r2SCAN meta-GGA run on rock-salt aluminum nitride, Fe-on-Al substitution, 1 in 16 finished: calculated widest gap near the Fermi level = 2.027 eV, calculated gap between filled and empty levels = 0.981 eV [observed: undoped AlN (wurtzite, P63mc): band gap 6.2 eV (300 K, direct)]
GGA-PBEsol run on Ag2CuTaTe4 (space group P-42m, no. 111), Cd-on-Cu substitution, 1 in 4 finished: calculated widest gap near the Fermi level = 1.079 eV, calculated gap between filled and empty levels = 0.000 eV
vdW-DF3-opt1 run on Na3Ca3AlSb4 (space group P63mc, no. 186) finished: calculated widest gap near the Fermi level = 0.373 eV, calculated gap between filled and empty levels = 0.373 eV
HSE06 hybrid DFT run on Pb2Sn2SSe3 (space group R-3m, no. 166) finished: calculated widest gap near the Fermi level = 0.223 eV, calculated gap between filled and empty levels = 0.223 eV